{"formula": "Mg3ZnO4", "sg": "Pm-3m", "xc": "DFT (PBEsol)", "calculated largest gap near EF [eV]": 2.023, "calculated energy gap between occupied and unoccupied states [eV]": 2.023}